DFT results

When Hg_{Hf} in m-hafnium oxide (charge state -2) is calculated with r²SCAN (remark: such values missed their lab check), the initial-state ΔEB(O 1s) w.r.t. perfect crystal (one atom at r = 2.5 Å from defect center, higher-valued of 2 site types at this r) is -0.78 eV, the initial-state ΔBE(O 1s) vs. defect-free crystal (single atom at r = 3.6 Å from defect center) is -0.43 eV and the initial-state ΔBE(O 1s) vs. defect-free crystal (single atom at r = 4.6 Å from defect center) is -0.60 eV. When the reaction H* + H* → H2(g) (recombinative desorption; both atoms leave one Ge atom) with both atoms from the first of two neighbouring top atoms that aren't dimerised (GeH-H and GeH-H) on H-covered Si(001)-2×1, with its top two layers of Ge (lateral cell area of 2.36 nm²) is calculated with HSE06-D3(BJ)//r²SCAN+rVV10 (remark: not checked against measurements; includes a rearrangement after desorption), the E_des of the gaseous product is -0.14 eV. We ran harmonic transition-state theory on rev-vdW-DF2 on HCl* → Cl* + H* on Al-terminated γ-TiAl(110) (remark: this method missed its lab check on barriers) and found that its log10(kf/s⁻¹) at 200 °C is 11.9, its log10(kf/s⁻¹) at 300 °C is 11.9, its log10(kf/s⁻¹) at 400 °C is 11.9, its log10(k_rev/s⁻¹) at 300 °C, per site at unit coverages is -1.3 and its base-10 logarithm of the reactive sticking coefficient at 300 °C is -0.3. We ran r²SCAN with half a core hole on an O atom (of a hydroxyl; neighbours Zn at 2.12 Å (which has 4 O), In at 2.17 Å (5 O), In at 2.21 Å (6 O); H at 0.986 Å; 0.99 Å from the defect) at interstitial H (charge +1; as a hydroxyl; nearest metals In at 2.5 Å, Zn at 2.6 Å, In at 2.6 Å, Zn at 2.7 Å and Ga at 2.9 Å) in reduced-density amorphous InGaZnO4 (ρ = 5.53 g cm⁻³) (1 eV broadening, energies calibrated against the measured ZnO peak) (remark: not checked against measurements; a learned potential made the glass; includes a lasting rearrangement of the glass) and found that its σ_peak of the O K-edge absorption (single peak) is 1.28 Mb. When gaseous Ir(C5Me5)(CO) (name: carbonyl(pentamethylcyclopentadienyl)iridium) is calculated with PBE0-D3(BJ)//ωB97X-D3(BJ) (remark: the singlet is spin-contaminated, so the true gap may differ much; a ground state's spin is unsure), the electronic energy difference (singlet minus triplet) is 0.09 eV. When gaseous InCl2(NMe2) (name: dichloro(dimethylamido)indium) is calculated with r²SCAN-D4//ωB97X-D3(BJ) (remark: not checked against measurements), the vertical ionization potential is 8.29 eV, the adiabatic ionization energy is 7.80 eV, the E(neutral) − E(anion) with both at the neutral equilibrium geometry is 0.51 eV, the adiabatic EA is 1.98 eV and the vertical photodetachment energy of the anion is 2.60 eV. When interstitial H near the interface of amorphous Al2O3 on amorphous SiO2 (2.5 Å into the amorphous Al2O3 from interface 2, bonded to 1 O at charge +1, bonded to 2 Al at charge -1) is calculated with TASK (remark: one site in one model; a metastable level in HSE06; its depth differs with its charge; the same calculation in HSE06 missed its lab check), the thermodynamic transition level ε(+1/0) relative to the valence band maximum of amorphous Al2O3 is 4.62 eV. When Ru(0001) with adsorbed C2H4 is calculated with rev-vdW-DF2 (remark: this method missed its lab check), the ΔE_ads (negative for stable adsorption) is -1.45 eV and the formation energy (reference species: CH4(g), H2(g)) is 0.90 eV. When initially bare Cu(110), after adsorbing 16.7 Br per nm² (0.72 nm² cell) is calculated with r²SCAN+rVV10 (remark: a rebuilt layer, which a real surface needn't reach), the pre-modification mean Bader charge of surface Cu that becomes bonded to 2 added Br is -0.01 e, the ⟨q_Bader⟩ after modification, surface Cu coordinated by 2 added Br is 0.31 e, the pre-modification average Cu–Cu back-bond distance (bonds that remain unbroken) at surface Cu sites that bind 2 added Br is 2.493 angstrom and the average backbond length to Cu after the modification for surface Cu bound to 2 of the added Br (intact backbonds only) is 2.564 angstrom. We ran rev-vdW-DF2 on Mo in place of one Si atom 3.8 Å below the Co/Si-terminated CoSi2(110) surface and found that its z(Mo) − z(top atoms of clean surface) is -3.74 angstrom, its Mo displacement from the ideal lattice site is 0.06 angstrom, its minimum Mo–Co interatomic distance is 2.32 angstrom, its minimum Mo–Si interatomic distance is 2.69 angstrom, its Bader charge on Mo is 0.68 e and its Δr_max (host atoms) is 0.09 angstrom. We ran r²SCAN on diffusion of the Si vacancy along the (111) twin boundary in MnP-type NiSi (remark: not checked against measurements) and found that its segregation energy referenced to the identical defect in bulk NiSi (negative values favor segregation) is -0.20 eV. When TiCpCl3 adsorbed on Si-terminated C49-TiSi2(021) (axes a < c < b) is calculated with rev-vdW-DF2, the ΔZPE_ads is -0.01 eV, the net charge of the adsorbed species by Bader analysis is -0.72 e, the adsorbate-induced work function change, one adsorbate per 1.36 nm² is -0.82 eV and the highest harmonic wavenumber of the adsorbate is 3156 cm⁻¹.